Computed values

## α-Al₂O₃ (space group R-3c, rhombohedral), Ru_Al, in the growth that favours it most, with chemical potentials relative to the elements of 0 eV for Ru and -5.57 eV for Al
r²SCAN with HSE06 band edges results
remark: not checked against measurements
formation energy ΔE_f with the Fermi level at the center of the bandgap: 1.51 eV

## CuAu-I Ga₀.₅Al₀.₅As, B_Ga, an ordered alloy, with the pure elements as reservoirs
r²SCAN with HSE06 band edges results
remark: not checked against measurements
formation energy ΔE_f with the Fermi level at the center of the bandgap: 1.80 eV
stable charge state q at midgap E_F: 0.00 e

## MgO (space group Fm-3m), interstitial Ag, with the pure elements as reservoirs
rev-vdW-DF2 with HSE06 band edges results
remark: a lower state may be missing; not checked against measurements
formation energy ΔE_f with the Fermi level at the center of the bandgap: 9.94 eV
stable charge state q at midgap E_F: 1 e

## GaN, Clᵢ, with the pure elements as reservoirs
r²SCAN with HSE06 band edges results
remark: a lower state may be missing; not checked against measurements
formation energy ΔE_f with the Fermi level at the center of the bandgap: 5.93 eV
stable charge state q at midgap E_F: 1 e

## zinc blende SiC, As_C, with the pure elements as reservoirs
r²SCAN with HSE06 band edges results
remark: not converged with the cell's size; not checked against measurements
formation energy ΔE_f with the Fermi level at the center of the bandgap: 2.64 eV
stable charge state q at midgap E_F: 1 e

## ZnInGaO4 (space group R3m), Gd on Ga's site, with the pure elements as reservoirs
r²SCAN with HSE06 band edges results
remark: the guest's 4f shell is frozen; not checked against measurements
formation energy ΔE_f with the Fermi level at the center of the bandgap: -2.67 eV
stable charge state q at midgap E_F: 0.00 e

## yttrium aluminum garnet (Y₃Al₅O₁₂), Znᵢ, with the pure elements as reservoirs
r²SCAN with HSE06 band edges results
remark: a lower state may be missing; not checked against measurements
formation energy ΔE_f with the Fermi level at the center of the bandgap: 3.12 eV
stable charge state q at midgap E_F: 2 e

## 2H-MoTe₂, S_Te, with the pure elements as reservoirs
hybrid DFT (HSE06) results
remark: not checked against measurements
formation energy ΔE_f with the Fermi level at the center of the bandgap: -0.73 eV
stable charge state q at midgap E_F: 0.00 e
charge-state 0 formation energy (E_F at the VB maximum): -0.73 eV